[HSE06 (partly with r2SCAN force constants) + T-matrix] wurtzite AlN (No. 186), S_N, charge +1 (remark: not checked against measurements; the defect's scattering is probably a little low; a weak resonance can come from the cell's size): resonant phonon-scattering frequency = 5.2 THz
[PBEsol (partly with r2SCAN force constants) + T-matrix] 4H-SiC, Se_C, 4H polytype, hexagonal (h) C site, charge +2 (remark: not checked against measurements; the defect's scattering is probably a little low; a weak resonance can come from the cell's size): resonant phonon-scattering frequency = 4.9 THz
[r2SCAN + T-matrix] diamond (C), F_C, charge -1, 2 unpaired electrons (remark: not checked against measurements; leaves out scattering by the defect's spin or reorientation): resonant phonon-scattering frequency = 7.0 THz
[PBEsol (partly with r2SCAN force constants) + T-matrix] zinc-blende GaAs (F-43m), F on As's site, neutral, F relaxed off the site, like an interstitial beside a vacancy (remark: not checked against measurements): resonant phonon-scattering frequency = 3.4 THz
[HSE06 (partly with r2SCAN force constants) + T-matrix] α-BeO, P_O, charge -1 (remark: not checked against measurements; the defect's scattering is probably a little low; a weak resonance can come from the cell's size; the change in the bonds probably reaches beyond the atoms calculated): resonant phonon-scattering frequency = 7.4 THz
[HSE06 (partly with r2SCAN force constants) + T-matrix] diamond cubic Si (No. 227), W_Si, neutral, 2 unpaired electrons (remark: not checked against measurements; leaves out scattering by the defect's spin or reorientation; from a small supercell, whose images affect the defect strongly): resonant phonon-scattering frequency = 2.1 THz
[PBEsol (partly with r2SCAN force constants) + T-matrix] wurtzite GaN, Sr_Ga, charge -1 (remark: not checked against measurements; the defect's scattering is probably a little low; a weak resonance can come from the cell's size; from a small supercell, whose images affect the defect strongly): resonant phonon-scattering frequency = 2.6 THz
[r2SCAN + T-matrix] diamond-cubic Ge (Fd-3m), interstitial Si, charge +2 (remark: not checked against measurements): resonant phonon-scattering frequency = 3.7 THz
[r2SCAN + T-matrix] zinc-blende BP (No. 216), Ru_B, charge +1 (remark: not checked against measurements): resonant phonon-scattering frequency = 4.0 THz
[HSE06 (partly with r2SCAN force constants) + T-matrix] BN (F-43m), Zn on B's site, charge -1 (remark: not checked against measurements; the defect's scattering is probably a little low; a weak resonance can come from the cell's size): resonant phonon-scattering frequency = 6.9 THz
[PBEsol (partly with r2SCAN force constants) + T-matrix] zinc-blende ZnSe, Be_Zn, neutral (remark: not checked against measurements; a lower structure may have been missed; this charge state may not be the stable one): resonant phonon-scattering frequency = 3.0 THz
[r2SCAN + T-matrix] α-Al2O3 (No. 167), Au_Al, charge +2 (remark: not checked against measurements; the defect's scattering is probably a little low; a weak resonance can come from the cell's size): resonant phonon-scattering frequency = 4.1 THz